r2SCAN meta-GGA run on Cu₃VSe₄ (No. 215) finished: upper limit of the phonon spectrum = 359 cm⁻¹, highest Γ-point LO phonon wavenumber = 353 cm⁻¹, mean phonon frequency = 175 cm⁻¹, Θ_D from the first moment of the phonon DOS = 335 K, widest phononic band gap = 108 cm⁻¹, vibrational energy at 0 K = 32.5 meV/atom
r2SCAN+rVV10 run on AgCdInS3 (Cm) finished: upper limit of the phonon spectrum = 356 cm⁻¹, highest Γ-point LO phonon wavenumber = 356 cm⁻¹, mean phonon frequency = 174 cm⁻¹, Θ_D from the first moment of the phonon DOS = 333 K, widest phononic band gap = 65 cm⁻¹, vibrational energy at 0 K = 32.3 meV/atom
r2SCAN meta-GGA run on SrC2-II (C2/c) finished: upper limit of the phonon spectrum = 1918 cm⁻¹, mean phonon frequency = 381 cm⁻¹, Θ_D from the first moment of the phonon DOS = 732 K, widest phononic band gap = 1561 cm⁻¹, vibrational energy at 0 K = 70.9 meV/atom, gravimetric heat capacity at constant volume (298 K) = 0.551 kJ/(kg K)
r2SCAN meta-GGA run on K₂PtS₂ (No. 71) finished: upper limit of the phonon spectrum = 355 cm⁻¹, mean phonon frequency = 169 cm⁻¹, Θ_D from the first moment of the phonon DOS = 323 K, widest phononic band gap = 52 cm⁻¹, vibrational energy at 0 K = 31.4 meV/atom, gravimetric heat capacity at constant volume (298 K) = 0.345 kJ/(kg K)
r2SCAN+U run on MnTi₂O₅ (No. 63) finished: upper limit of the phonon spectrum = 831 cm⁻¹, highest Γ-point LO phonon wavenumber = 831 cm⁻¹, mean phonon frequency = 370 cm⁻¹, Θ_D from the first moment of the phonon DOS = 709 K, widest phononic band gap = 0 cm⁻¹, vibrational energy at 0 K = 68.7 meV/atom
r2SCAN meta-GGA run on Cu₃ZnF₇ (No. 160) (remark: has imaginary modes; may be too low, without LO-TO splitting) finished: upper limit of the phonon spectrum = 571 cm⁻¹
r2SCAN meta-GGA run on ZnWN₂ (No. 194) finished: upper limit of the phonon spectrum = 745 cm⁻¹, mean phonon frequency = 369 cm⁻¹, Θ_D from the first moment of the phonon DOS = 708 K, widest phononic band gap = 195 cm⁻¹, vibrational energy at 0 K = 68.6 meV/atom, gravimetric heat capacity at constant volume (298 K) = 0.270 kJ/(kg K)
r2SCAN+rVV10 run on BaSrMgSb₂ (No. 36) finished: upper limit of the phonon spectrum = 264 cm⁻¹, highest Γ-point LO phonon wavenumber = 261 cm⁻¹, mean phonon frequency = 118 cm⁻¹, Θ_D from the first moment of the phonon DOS = 227 K, widest phononic band gap = 23 cm⁻¹, vibrational energy at 0 K = 22.0 meV/atom